Calculations on Zn-site C (C_Zn) in MgZn3Se4 (space group #215) (an ordered alloy) with HSE06 yield a distance from the C atom to its nearest neighbour, Se (charge +2) of 2.04 Å, a displacement of the C atom from the lattice site (charge +2) of 0.04 Å, a distance from the C atom to its nearest neighbour, Se (charge +1) of 1.94 Å, a displacement of the C atom from the lattice site (charge +1) of 0.53 Å, a distance from the C atom to its nearest neighbour, Se (charge -1) of 1.96 Å and a displacement of the C atom from the lattice site (charge -1) of 1.57 Å.